Computed values

Q: What does rev-vdW-DF2//r²SCAN+rVV10 give for the reaction Ru(EtCp)(dmpd) → C14H19Ru* + H* (by C-H scission; Ru(EtCp)(dmpd) = (2,4-dimethylpentadienyl)(ethylcyclopentadienyl)ruthenium) at a full inhibitor layer of 3-hexyne (bound by hexyne → C6H9* + ½ H2; 3.2 per nm²) on bare Ru(0001) slab (1.57 nm² surface unit cell) (remark: not checked against measurements)?
A: The transition-state energy relative to the separated reactants is 1.81 eV, the ΔE‡ (from the adsorbed state) is 2.42 eV and the inhibitor-induced shift in transition-state energy (inhibited minus uninhibited surface, each at its best site) is 2.97 eV.

Q: What does optB88-vdW//r²SCAN+rVV10 give for the reaction N-H* + Hf(NMe2)4 → N-Hf(NMe2)3* + HNMe2 (Hf(NMe2)4 = tetrakis(dimethylamido)hafnium) at a full inhibitor layer of butylamine (bound by BuNH2 → C4H11N*; 1.7 per nm²), less one molecule per cell, on a-Si3N4 surface bearing 4.3 NH2 groups and 4.3 NH groups per nm² (1.16 nm² surface unit cell) (remark: not checked against measurements; its edge-sharing tetrahedra may be unusually reactive; one patch of a glass that a learned potential made; the slab has a lower form)?
A: The transition-state energy relative to the separated reactants is -1.25 eV, the ΔE‡ (from the adsorbed state) is 0.39 eV, the inhibitor-induced shift in transition-state energy (inhibited minus uninhibited surface, each at its best site) is -0.31 eV, the final-state energy with products adsorbed, relative to reactants at infinite separation is -1.31 eV and the reaction energy to the fully separated products, referenced to the separated reactants is -1.44 eV.

Task: estimate the rev-vdW-DF2//r²SCAN+rVV10 result for the reaction [C2H3O2]* + Ru(C6H6)(chd) → [C2H3O2]Ru(C6H6)* + chd (Ru(C6H6)(chd) = (benzene)(1,3-cyclohexadiene)ruthenium) at a full inhibitor layer of acetic acid (bound by AcOH + OH* → C2H3O2* + H2O; 3.4 per nm²) on amorphous SiO2 with 4.1 OH per nm² (1.45 nm² cell) (remark: not checked against measurements; from a constrained structure, not a true saddle; one patch of a glass that a learned potential made; the products lie above the transition state; the slab has a lower form).
Answer: transition-state energy relative to the separated reactants 2.34 eV

Task: estimate the r²SCAN+rVV10 result for the reaction [CH3S]* + Mo(CO)6 → [CH3S]Mo(CO)5* + CO at a full inhibitor layer of methanethiol (bound by MeSH → CH3S* + ½ H2; 7.8 per nm²) on bare Mo(110) slab (1.54 nm² surface unit cell) (remark: not checked against measurements; from a constrained structure, not a true saddle).
Answer: transition-state energy relative to the separated reactants 1.81 eV and ΔE‡ (from the adsorbed state) 2.26 eV

Task: estimate the optB88-vdW//r²SCAN+rVV10 result for the reaction Hf(MeCp)2Me(OMe) → C14H19HfO* + H* (by C-H scission; Hf(MeCp)2Me(OMe) = methoxo(methyl)bis(methylcyclopentadienyl)hafnium) at a full inhibitor layer of butanal (bound by butanal → C4H7O* + ½ H2; 4.0 per nm²), less one molecule per cell, on bare W(110) slab (1.48 nm² surface unit cell) (remark: not checked against measurements).
Answer: transition-state energy relative to the separated reactants 0.09 eV, ΔE‡ (from the adsorbed state) 1.40 eV, inhibitor-induced shift in transition-state energy (inhibited minus uninhibited surface, each at its best site) 2.32 eV and final-state energy with products adsorbed, relative to reactants at infinite separation -0.51 eV

Task: estimate the rev-vdW-DF2 on r²SCAN+rVV10 geometries result for the reaction Al-O + H2S → Al-SH + H-O of one molecule with one Al-O bond in amorphous phase of Al2O3 (one bond chosen as representative, 1.75 Å long, coordination 4 O at the attacked Al and 3 Al at the leaving O, angles to the bond at that O 123° and 132°) (remark: barely checked against measurements; a learned potential made the glass; other bonds change too; probably about 0.2 eV too low, to judge by coupled cluster on molecules; the search is unsure in glasses with a metal; the attacked bond doesn't fully break).
Answer: energy of the activated complex relative to the free gas and the bare glass 4.32 eV

Task: estimate the HSE06-D3(BJ)//r²SCAN+rVV10 result for the reaction MoCl5 → MoCl4* + Cl* at a full inhibitor layer of butylphosphonic acid (bound by BuPO3H2 + OH* → PC4H10O3* + H2O; 1.4 per nm²), less one molecule per cell, on a-WO3 with 4.1 OH/nm² (W native oxide model) (1.46 nm² surface unit cell) (remark: not checked against measurements; an unconfirmed saddle; one patch of a glass that a learned potential made).
Answer: transition-state energy relative to the separated reactants -0.98 eV, ΔE‡ (from the adsorbed state) 0.34 eV and inhibitor-induced shift in transition-state energy (inhibited minus uninhibited surface, each at its best site) -0.04 eV

Q: What does optB88-vdW//r²SCAN+rVV10 give for the reaction [C5H4N]* + HfCl4 → Cl* + [C5H4N]HfCl3* at a full inhibitor layer of pyridine (bound by pyridine → C5H4N* + ½ H2; 4.7 per nm²), less one molecule per cell, on bare Cu(111) slab (1.48 nm² surface unit cell) (remark: not checked against measurements; from a constrained structure, not a true saddle)?
A: The transition-state energy relative to the separated reactants is 0.68 eV and the ΔE‡ (from the adsorbed state) is 1.52 eV.

Task: estimate the HSE06-D3(BJ)//r²SCAN+rVV10 result for the reaction Hf(NMe2)4 → HfC8H24N4(H)* (in which the surface's O-H bond parts, with what it took from the surface in brackets; Hf(NMe2)4 = tetrakis(dimethylamido)hafnium) at a full inhibitor layer of hexafluoroacetylacetone (enol) (bound by Hhfac + OH* → C5HO2F6* + H2O; 2.5 per nm²) on a-HfO2 with a surface OH coverage of 6.7 per nm² (1.19 nm² surface unit cell) (remark: not checked against measurements; an unconfirmed saddle; one patch of a glass that a learned potential made).
Answer: transition-state energy relative to the separated reactants 0.49 eV, ΔE‡ (from the adsorbed state) 1.07 eV and inhibitor-induced shift in transition-state energy (inhibited minus uninhibited surface, each at its best site) 2.96 eV